When the reaction Ir(EtCp)(chd)* + O* → Ir(chd)* + cyclo[C(CH2CH3)(O)CHCHCHCH]* on Ir(100) (chd: 1,3-cyclohexadiene) is calculated with harmonic transition-state theory on r²SCAN+rVV10//rev-vdW-DF2 (remark: the same calculation in rev-vdW-DF2 missed its lab check on barriers; an adsorbed state has a lower form, perhaps behind a barrier; DFT didn't follow the whole path), the log10 of the forward reaction rate per site in s⁻¹ at unit coverages and 200 °C is 9.9, the log10 of the forward reaction rate per site in s⁻¹ at unit coverages and 300 °C is 10.3 and the log10 of the forward reaction rate per site in s⁻¹ at unit coverages and 400 °C is 10.6. When the CH₄* → CH₃* + H* step on an Rh(211) surface pre-dosed with 7.5 CH₃ per nm² (surface cell area 1.07 nm²) is calculated with harmonic transition-state theory on RPBE//rev-vdW-DF2, the log10 kf(200 °C) in s⁻¹ is -11.3, the log10 kf(300 °C) in s⁻¹ is -7.7, the log10 kf(400 °C) in s⁻¹ is -5.1, the log10 of the reverse rate coefficient in s⁻¹ per surface site at 300 °C, for unit coverages of the reacting species is 10.6 and the log10(sr) at 300 °C, with sr the reactive sticking coefficient without blocking by the layer is -20.7. When the reaction Ru(Me-amd)2(CO)2* → Ru(Me-amd)(CO)2* + Me-amd* on Ru(10-15) precovered with 23.6 B per nm² (1.69 nm² cell, Me-amd: N,N'-dimethylacetamidinate) is calculated with harmonic transition-state theory on rev-vdW-DF2 (remark: this method missed its lab check on clean surfaces' barriers; the search may have missed a lower arrangement of the layer; the barrier may be too low, as DFT didn't follow the whole path), the log10 kf(200 °C) in s⁻¹ is -1.0, the log10 kf(300 °C) in s⁻¹ is 1.4, the log10 kf(400 °C) in s⁻¹ is 3.2, the log10 of the reverse rate coefficient in s⁻¹ per surface site at 300 °C, for unit coverages of the reacting species is -33.3 and the log10 of the reactive sticking coefficient at 300 °C is 0.0. When the reaction TiBr4* → TiBr3* + Br* on Al-terminated γ-TiAl(110) precovered with 8.8 H per nm² (surface cell area 1.37 nm²) is calculated with harmonic transition-state theory on r²SCAN+rVV10//rev-vdW-DF2 (remark: the same calculation in rev-vdW-DF2 missed its lab check on clean surfaces' barriers; the energy of spin polarization is rev-vdW-DF2's; the slab's lower magnetic state isn't used; may be too fast, as any rise to the separated fragments isn't counted), the log10 kf(200 °C) in s⁻¹ is 7.4, the log10 kf(300 °C) in s⁻¹ is 8.4, the log10 kf(400 °C) in s⁻¹ is 9.0 and the log10(sr) at 300 °C, with sr the reactive sticking coefficient without blocking by the layer is 0.0. When the dissociation of adsorbed Al(CH₃)₃ into adsorbed Al(CH₃)₂ and CH₃ on Al-terminated RuAl(100) with 13.0 preadsorbed F atoms per nm² (surface cell area 1.07 nm²) is calculated with harmonic transition-state theory on RPBE//rev-vdW-DF2 (remark: the surface itself rearranges; the layer rearranges into a higher form than its reference, and a lower one may exist; an earlier saddle may be higher; the reactant is unbound in this method, so this means little), the log10 kf(200 °C) in s⁻¹ is 10.0, the log10 kf(300 °C) in s⁻¹ is 10.3 and the log10 kf(400 °C) in s⁻¹ is 10.6. We ran harmonic transition-state theory on rev-vdW-DF2 on the surface reaction CC(O)O_ads → CO₂_ads + C_ads over Pt(111) (remark: this method missed its lab check on barriers) and found that its log10 kf(200 °C) in s⁻¹ is 9.7, its log10 kf(300 °C) in s⁻¹ is 10.5, its log10 kf(400 °C) in s⁻¹ is 11.1 and its log10 of the reverse rate coefficient in s⁻¹ per surface site at 300 °C, for unit coverages of the reacting species is 2.4. We ran harmonic transition-state theory on r²SCAN+rVV10//rev-vdW-DF2 on the CH₃O* → HCHO* + H* step on a θ-CuAl₂(101) slab with mixed Al/Cu termination (remark: the same calculation in rev-vdW-DF2 missed its lab check on barriers) and found that its log10 kf(200 °C) in s⁻¹ is -3.2, its log10 kf(300 °C) in s⁻¹ is -0.5, its log10 kf(400 °C) in s⁻¹ is 1.4 and its log10 of the reverse rate coefficient in s⁻¹ per surface site at 300 °C, for unit coverages of the reacting species is 3.8. When the reaction CH3NCHC(CH2)OH* → CH3NCHC(CH2)O* + H* on Ni/Si-terminated NiSi(010) (axes b < a < c) is calculated with harmonic transition-state theory on rev-vdW-DF2 (remark: this method missed its lab check on barriers), the log10 kf(200 °C) in s⁻¹ is 11.5, the log10 kf(300 °C) in s⁻¹ is 11.8, the log10 kf(400 °C) in s⁻¹ is 12.1, the log10 of the reverse rate coefficient in s⁻¹ per surface site at 300 °C, for unit coverages of the reacting species is 3.2 and the log10 of the reactive sticking coefficient at 300 °C is 0.0. When BOC(CH₃)(CHC(CH₃)(O))* → acac* + B* on the Mo(111) surface (acac: acetylacetonate) is calculated with harmonic transition-state theory on rev-vdW-DF2 (remark: this method missed its lab check on barriers), the log10 kf(200 °C) in s⁻¹ is 4.0, the log10 kf(300 °C) in s⁻¹ is 5.6, the log10 kf(400 °C) in s⁻¹ is 6.6 and the log10 of the reverse rate coefficient in s⁻¹ per surface site at 300 °C, for unit coverages of the reacting species is 3.7. We ran harmonic transition-state theory on optB88-vdW//rev-vdW-DF2 on CoCl₂(a) → CoCl(a) + Cl(a) on Si-terminated CoSi₂(111) predosed to a coverage of 6.3 I atoms/nm² (surface cell area 1.12 nm²) (remark: the same calculation in rev-vdW-DF2 missed its lab check on clean surfaces' barriers; the layer rearranges into a lower form than its reference; the layer has a lower arrangement that the search missed; the saddle has no imaginary mode on a rigid slab; counts from the reactant's rearranged layer; the top may be too high, as its layer is in a higher form than the reactant's) and found that its log10 kf(200 °C) in s⁻¹ is 2.6, its log10 kf(300 °C) in s⁻¹ is 4.4 and its log10 kf(400 °C) in s⁻¹ is 5.7. We ran harmonic transition-state theory on r²SCAN+rVV10//rev-vdW-DF2 on the Al(CH₃)Cl–I bond-breaking step Al(CH₃)ClI* → Al(CH₃)Cl* + I* on Al-terminated D023-ZrAl₃(110) (remark: the same calculation in rev-vdW-DF2 missed its lab check on barriers; no saddle, as the path falls straight to the products) and found that its log10 kf(200 °C) in s⁻¹ is 13.0, its log10 kf(300 °C) in s⁻¹ is 13.0, its log10 kf(400 °C) in s⁻¹ is 12.9, its log10 of the reverse rate coefficient in s⁻¹ per surface site at 300 °C, for unit coverages of the reacting species is 11.0 and its log10 of the reactive sticking coefficient at 300 °C is 0.0. When the formation of 2 OH* from H₂O* and O* on the Al-terminated (100) facet of NiAl is calculated with harmonic transition-state theory on r²SCAN+rVV10//rev-vdW-DF2 (remark: the same calculation in rev-vdW-DF2 missed its lab check on barriers; no saddle, as the path falls straight to the products), the log10 of the forward reaction rate per site in s⁻¹ at unit coverages and 200 °C is 12.6, the log10 of the forward reaction rate per site in s⁻¹ at unit coverages and 300 °C is 12.6, the log10 of the forward reaction rate per site in s⁻¹ at unit coverages and 400 °C is 12.7 and the log10 of the reverse rate coefficient in s⁻¹ per surface site at 300 °C, for unit coverages of the reacting species is 2.8.